Computed values

RPBE//r2SCAN+rVV10 run on 5-fold site on the ScF₃(100) surface, ligand transfer F* + BCl3 → Cl* + BFCl2, which hands Cl to a top Sc atom (originally bonded to 5 F), in-plane supercell area: 1.62 nm2 (remark: r2SCAN+rVV10 missed its lab check on barriers; a higher saddle may lie on the way; a lower path may exist) finished: activation barrier (from the adsorbed state) = 0.27 eV, overall barrier (largest rise from any state to a later one, desorption included) = 0.27 eV
rev-vdW-DF2//r2SCAN+rVV10 run on H-Ge(100) surface (2×1, 1 H on each dimer atom), etch step (*Ge)2(*GeH)GeH + HF(g) + H2O(g) → (*Ge)2GeHF + *GeH2 + H2O(g) (HF breaking the Ge-Ge dimer bond, with H2O as the proton's relay), lateral cell size: 1.28 nm² (remark: r2SCAN+rVV10 missed its lab check on barriers) finished: activation barrier (from the adsorbed state) = 1.33 eV, transition-state energy (relative to the separated reactants) = 0.63 eV, reverse barrier (from the adsorbed products) = 1.23 eV
rev-vdW-DF2//r2SCAN+rVV10 run on hydroxylated α-Al2O3(0001), with 5.1 terminal OH and 5.1 bridging OH per nm², reaction O-H* + SiMe3(NMe2) → O-SiMe3* + HNMe2 (first ligand exchange), 1.37 nm² cell (remark: r2SCAN+rVV10 missed its lab check on barriers) finished: activation barrier (from the adsorbed state) = 0.74 eV, transition-state energy (relative to the separated reactants) = 0.09 eV, reverse barrier (from the adsorbed products) = 1.27 eV
HSE06-D3(BJ)//r2SCAN+rVV10 run on bare α-quartz SiO2(0001), closed by siloxane bridges, etch step (*O)4Si + HF(g) → (*O)3SiF + *OH (HF breaking the Si-O back bond), in-plane supercell area: 1.44 nm2 (remark: r2SCAN+rVV10 missed its lab check on barriers; a higher saddle may lie on the way) finished: activation barrier (from the adsorbed state) = 1.92 eV, transition-state energy (relative to the separated reactants) = 1.69 eV, reverse barrier (from an intermediate) = 0.56 eV
rev-vdW-DF2//r2SCAN+rVV10 run on bare WC(0001), ending in W, reaction Ru(EtCp)2 → C14H17Ru* + H* (by C-H scission; Ru(EtCp)2 = bis(ethylcyclopentadienyl)ruthenium) at a full inhibitor layer of aniline (bound by aniline → C6H6N* + ½ H2; 3.4 per nm²), 0.88 nm² periodic slab model (remark: not checked against measurements; an unconfirmed saddle; crowded by its periodic images; other bonds change too) finished: activation barrier (from the adsorbed state) = 1.67 eV
rev-vdW-DF2//r2SCAN+rVV10 run on silicon (001)-2x1 passivated with chlorine except at the sites involved, reaction SiH3Cl(g) → SiH3* + Cl* (dissociative adsorption) at the two atoms of one dimer (bare Si and bare Si), computational cell spanning 2.36 nm^2 (remark: r2SCAN+rVV10 missed its lab check on barriers) finished: activation barrier (from the adsorbed state) = 0.22 eV, transition-state energy (relative to the separated reactants) = -0.49 eV, reverse barrier = 1.76 eV
rev-vdW-DF2//r2SCAN+rVV10 run on hydroxylated HfO₂ (monoclinic) (001), 7.6 bridging OH/nm^2, reaction O-H* + MoO2Cl2 → O-MoO2Cl* + HCl (first ligand exchange), 1.06 nm² simulation cell (remark: r2SCAN+rVV10 missed its lab check on barriers; a lower path may exist) finished: activation barrier (from the adsorbed state) = 1.64 eV, transition-state energy (relative to the separated reactants) = -0.02 eV, reverse barrier (from the adsorbed products) = 1.50 eV
ωB97M-V//r2SCAN+rVV10 run on clean (11-20) surface of AlN, reaction NH3(g) → NH2* + H* (dissociative adsorption; NH2 goes to the Al atom and H to the N atom) at two bonded surface atoms (bare Al and bare N), 1.07 nm² simulation cell (remark: r2SCAN+rVV10 missed its lab check on barriers) finished: activation barrier (from the adsorbed state) = 1.40 eV, transition-state energy (relative to the separated reactants) = -0.54 eV, reverse barrier = 1.06 eV
optB88-vdW//r2SCAN+rVV10 run on TiN(100) (clean surface), reaction RuCp2 → C10H9Ru* + H* (by C-H scission, with the H going to the surface's N; RuCp2 = bis(cyclopentadienyl)ruthenium), 1.16 nm² periodic slab model (remark: r2SCAN+rVV10 missed its lab check on barriers) finished: activation barrier (from the adsorbed state) = 1.06 eV, transition-state energy (relative to the separated reactants) = 0.31 eV
r2SCAN+rVV10 run on fluorinated anatase TiO₂(101) with an F coverage of 10.3 nm⁻², ligand transfer F* + SiCl4 → Cl* + SiFCl3, which hands Cl to a top Ti atom (originally bonded to 4 O and 2 F), in-plane supercell area: 1.16 nm2 (remark: this method missed its lab check on barriers) finished: activation barrier (from the adsorbed state) = 1.36 eV, transition-state energy (relative to the separated reactants) = 1.00 eV, reverse barrier (from the adsorbed products) = 1.71 eV, overall barrier (largest rise from any state to a later one, desorption included) = 1.36 eV
HSE06-D3(BJ)//r2SCAN+rVV10 with a ωB97M-V cluster correction run on otherwise H-passivated Si(110) surface, reaction Si2H6(g) → SiH3* + SiH3* (dissociative adsorption) at two bonded surface atoms (bare Ge and bare Ge), 1.25 nm² simulation cell (remark: r2SCAN+rVV10 missed its lab check on barriers) finished: activation barrier (from the adsorbed state) = 0.90 eV, transition-state energy (relative to the separated reactants) = 0.39 eV, reverse barrier = 2.66 eV, overall barrier (largest rise from any state to a later one) = 0.90 eV
r2SCAN+rVV10 run on clean (0001) facet of Ru, reaction HfCl4 → HfCl3* + Cl*, 1.01 nm² periodic slab model (remark: this method missed its lab check on barriers; the saddle may be that of another motion) finished: activation barrier (from the adsorbed state) = 0.10 eV, transition-state energy (relative to the separated reactants) = -2.82 eV